When a single Ru adatom on Ta(110) with 0.25 ML Au substituted into the top layer is calculated with r2SCAN+rVV10 (remark: the added element's arrangement is assumed), the distance to the nearest Ta atom (at the easiest hop's saddle) is 2.27 Å, the height above the clean surface's outermost atom (at the easiest hop's saddle) is 1.75 Å, the Bader charge (at the easiest hop's saddle) is -0.59 e and the magnitude of its Hirshfeld spin moment (at the easiest hop's saddle) is 0.00 μB. When a single W adatom on one layer of pseudomorphic Ta on Mo(110) is calculated with r2SCAN+rVV10 (remark: the added element's arrangement is assumed), the distance to the nearest Ta atom (at the easiest hop's saddle) is 2.46 Å, the height above the clean surface's outermost atom (at the easiest hop's saddle) is 1.93 Å, the Bader charge (at the easiest hop's saddle) is -0.53 e and the magnitude of its Hirshfeld spin moment (at the easiest hop's saddle) is 0.63 μB. We ran r2SCAN+rVV10 on a single W adatom on a (1×1) Ta bilayer on W(110) (remark: the added element's arrangement is assumed) and found that its distance to the nearest Ta atom (at the easiest hop's saddle) is 2.45 Å, its height above the clean surface's outermost atom (at the easiest hop's saddle) is 1.87 Å, its Bader charge (at the easiest hop's saddle) is -0.52 e and its magnitude of its Hirshfeld spin moment (at the easiest hop's saddle) is 0.60 μB. We ran DFT (PBEsol) on a lone rhodium adatom at an A step on Rh(111) whose edge has tantalum in every second site (remark: the added element's arrangement is assumed) and found that its distance to the nearest Ta atom (at the step's foot) is 2.50 Å, its Bader charge (at the step's foot) is -0.24 e and its magnitude of its Hirshfeld spin moment (at the step's foot) is 0.00 μB. When a single H atom adsorbed on the bare Ta-terminated θ-TaN(0001) surface is calculated with rev-vdW-DF2, the distance to the nearest Ta atom (at its lowest site) is 2.00 Å, the height above the clean surface's outermost atom (at its lowest site) is 1.08 Å, the Bader charge (at its lowest site) is -0.62 e and the magnitude of its Hirshfeld spin moment (at its lowest site) is 0.00 μB.